Formula	Symmetry	System	Method	Calculated energy gap [eV]
hexagonal aluminum monosulfide	P6<sub>3</sub>/mmc	at 6 GPa	HSE06+D3	1.86
cubic barium hexafluorostannate	Fm-3m	-0.8% biaxial strain in the (001) plane	r²SCAN	6.87
PtAg3	Pm-3m	-	vdW-DF2	0.00
trigonal lutetium(III) selenide	P-3m1	-	WC	1.67
tetragonal AgAl<sub>2</sub>LiSe<sub>4</sub>	I-42m	+3.6% shear strain between [110] and [001]	HSE06	2.56
3R-tantalum disulfide	R3m	+2% biaxial strain in the (0001) plane	HSE06+D3(BJ)	0.00
rhombohedral AuGaS<sub>2</sub>	R-3m	on the lattice of AuAlS2	HSE06	1.48
RuO4	I-42m	at 6 GPa	LDA	1.81
Sr3Bi2Se6	R-3m	-1.5% uniaxial strain along [1-100]	vdW-DF-cx	0.70
orthorhombic Al<sub>3</sub>As<sub>5</sub>B<sub>2</sub>	Imm2	on the lattice of Ga3B2As5	HSE06	1.35
tetragonal NbSi<sub>2</sub>Ti<sub>2</sub>	P4/mbm	+3% uniaxial strain along [110]	HSE06	0.00
monoclinic ordered In<sub>0.25</sub>Ga<sub>0.5</sub>Al<sub>0.25</sub>P<sub>0.5</sub>As<sub>0.5</sub>	Cm	-	DD-PBE0	1.45